Computed values

Q: What does r2SCAN give for monoclinic HgCd5O6 (1 0 -1) [C2/m] (top layer HgCd5O6, then HgCd5O6)?
A: The vacuum work function is 4.80 eV.

Task: estimate the r2SCAN result for the (101) surface of LaRhAs [I41md] (ending in La over Rh).
Answer: vacuum work function 2.59 eV